First-principles data

| formula | space group | method | remark | effective mass of electrons [mₑ] |
|---|---|---|---|---|
| monoclinic Y2SnSe4 (yttrium tin selenide) | C2/m | r²SCAN | doubtful | 0.37 |